Computed values

An O atom (bonded to 3 Al at 1.78 to 1.90 Å; 2.3 Å from the defect's centre; 3.3 Å into the amorphous Al2O3 from the interface at the N face (000-1) of Al0.25Ga0.75N) at an O vacancy (charge 0; 1.7 Å into the amorphous Al2O3 from the interface at the N face (000-1) of Al0.25Ga0.75N) in a stack of Al0.25Ga0.75N(0001) with an overlayer of Al2O3 was studied in PBEsol ΔSCF on HSE06 geometries (remark: atoms' shifts narrowly missed their lab check; one small model of the interface; the glass has partly ordered; atoms move off their sites; a bond of the stack has broken), where its ΔEB(O 1s) referenced to the average line position inside the a-Al2O3 layer without the defect equals 0.34 eV, its initial-state term of the O 1s XPS chemical shift, measured from the mean peak position within the amorphous Al2O3 layer of the model without the defect equals 0.34 eV and its core-hole relaxation contribution to the O 1s chemical shift vs. the defect-free a-Al2O3 interior average equals 0.00 eV.

Within r2SCAN ΔSCF, an O atom (neighbours Ga at 1.85 Å (which has 4 O), Ga at 1.87 Å (4 O), Zn at 2.00 Å (4 O); 2.5 Å from the defect) at an O vacancy holding one H (charge +1; as H on metal; the missing O was bonded to 2 Ga and 1 Zn; nearest metals Ga at 1.7 Å, Zn at 2.0 Å, Ga at 2.5 Å, Ga at 2.8 Å and Ga at 3.2 Å) in a-GaZnO (Ga:Zn = 5:1) (remark: not checked against measurements; a learned potential made the glass; without the cell's charged background, about 0.2 eV higher per unit of positive charge) is found to have an O 1s binding energy relative to the average for oxygen in the defect-free film of 0.40 eV.